DFT results

| compound | symmetry | case | method | remark | result |
|---|---|---|---|---|---|
| zinc-blende GeSi | - | N incorporated on the Ge sublattice (N_{Ge}), ordered approximant, charge state q = -1, with N off-centering | DFT-r2SCAN | its structure depends on the supercell's size | N self-force constant along the softest principal axis 4.6 eV/Å²; middle eigenvalue of the on-site force-constant matrix of N 18.4 eV/Å²; on-site IFC of N (stiffest axis) 18.9 eV/Å² |
| alpha-alumina | - | N incorporated on the O sublattice (N_{O}), charge state -1 | DFT-HSE06 | - | N self-force constant along the softest principal axis 16.7 eV/Å²; middle eigenvalue of the on-site force-constant matrix of N 31.2 eV/Å²; on-site IFC of N (stiffest axis) 39.0 eV/Å² |
| diamond-cubic germanium | Fd-3m, No. 227 | N at a substitutional site (N_{Ge}), charge state -1 | DFT-r2SCAN | sensitive to a small gap between the defect's levels | N self-force constant (same in all directions) 6.1 eV/Å² |
| 3C-SiC | F-43m | interstitial N, neutral, 1 unpaired electron | DFT-r2SCAN | - | N self-force constant along the softest principal axis 4.1 eV/Å²; middle eigenvalue of the on-site force-constant matrix of N 42.9 eV/Å²; on-site IFC of N (stiffest axis) 48.2 eV/Å² |
| monoclinic hafnium oxide | P2_1/c, No. 14 | N incorporated on the O sublattice (N_{O}), threefold-coordinated O site, -1 charge state | DFT-HSE06 | - | N self-force constant along the softest principal axis 5.2 eV/Å²; middle eigenvalue of the on-site force-constant matrix of N 21.3 eV/Å²; on-site IFC of N (stiffest axis) 38.0 eV/Å² |
| silicon-I | - | N at a substitutional site (N_{Si}), charge state +1 | DFT-PBEsol | - | N self-force constant (same in all directions) 9.2 eV/Å² |
| MgO | Fm-3m | N on O's site, charge +1, 2 unpaired electrons | DFT-PBEsol | sensitive to a small gap between the defect's levels; one k-point may split these falsely by several percent | N self-force constant along the softest principal axis 8.0 eV/Å²; middle eigenvalue of the on-site force-constant matrix of N 8.8 eV/Å²; on-site IFC of N (stiffest axis) 10.7 eV/Å² |
| bixbyite In2O3 | Ia-3 | N on O's site, charge +3, 2 unpaired electrons, N relaxed off the site | DFT-r2SCAN | rough, as an atom is too loosely held to be harmonic | N self-force constant along the softest principal axis 2.5 eV/Å²; middle eigenvalue of the on-site force-constant matrix of N 5.5 eV/Å²; on-site IFC of N (stiffest axis) 51.4 eV/Å² |
| c-boron arsenide | - | interstitial N (N_{i}), charge state +1 | DFT-r2SCAN | rough, as an atom is too loosely held to be harmonic | N self-force constant along the softest principal axis 2.2 eV/Å²; middle eigenvalue of the on-site force-constant matrix of N 24.4 eV/Å²; on-site IFC of N (stiffest axis) 48.2 eV/Å² |
| zinc-blende GaAs | F-43m | N on As's site, neutral | DFT-HSE06 | - | N self-force constant (same in all directions) 11.7 eV/Å² |
| zinc-blende AlP | F-43m | N on P's site, neutral | DFT-PBEsol | - | N self-force constant (same in all directions) 12.0 eV/Å² |
| zinc-blende boron phosphide | - | N incorporated on the P sublattice (N_{P}), neutral charge state | DFT-r2SCAN | - | N self-force constant (same in all directions) 18.4 eV/Å² |